Simulation summary

With mTASK, we obtain for Na2UO4 [Pbam] a calculated band gap of 2.48 eV.